First-principles data

At the r2SCAN+rVV10 level, one Ne atom in amorphous Al3O3N (at one cell's bottleneck, in a ring of 5 Al, 1 N and 4 O atoms, centred 1.61 Å from the nearest atom of the undisturbed glass, closest contact Ne to O 2.12 Å, at the transition state) (remark: a learned potential made the glass) shows a harmonic wavenumber of the guest with the glass held still (highest mode) of 490 cm-1 and a harmonic wavenumber of the guest with the glass held still (2nd highest mode) of 280 cm-1.
According to r2SCAN+rVV10, one Ne atom in GeS$_2$ (amorphous) (at one cell's bottleneck, in a ring of 9 Ge and 8 S atoms, centred 2.4 Å from the nearest atom of the undisturbed glass, closest contact Ne to S 2.84 Å, at the transition state) (remark: a learned potential made the glass; the top is approximate, as no saddle converged) has a harmonic wavenumber of the guest with the glass held still (highest mode) of 200 cm-1 and a harmonic wavenumber of the guest with the glass held still (2nd highest mode) of 80 cm-1.